First-principles data

Crystal  Space group  System  Method  Remark  Result
FeCo2Pt5Ni2  P4/mmm  -  EAM (force field)  -  volume 12.8 Å³/atom
ordered SnGe0.5Si1.5N4  #9  -  MACE-MPA-0 (machine-learned potential)  -  ΔH_f -0.50 eV atom⁻¹
LaPo  #225  -  BEEF-vdW  -  volume 37.4 Å³/atom
Ni2Pt2Fe(11-20)  #160  9.3 Å film  GGA-PBEsol  -  near-Fermi-level density of states (DOS, window half-width ≈ 0.2 eV) 1.290 states/eV per atom; spin polarisation near the Fermi level -60.06 %; highest spin moment of any atom 3.014 μ_B
VTa3NbC5  R3m  -  HSE12s  -  near-Fermi-level density of states (DOS, window half-width ≈ 0.4 eV) 0.308 states/eV per atom
Ni2CoW  #119  -  HSEsol  -  near-Fermi-level density of states (DOS, window half-width ≈ 0.4 eV) 0.431 states/eV per atom
RuMnLaP2  #119  point defect P(i)⁰, 25-atom cell  optB86b-vdW  -  near-Fermi-level density of states (DOS, window half-width ≈ 0.4 eV) 0.630 states/eV per atom
Ru3V5  #65  -  TPSS  doubtful: it includes the strain energy of another functional's geometry  ΔH_f -0.31 eV atom⁻¹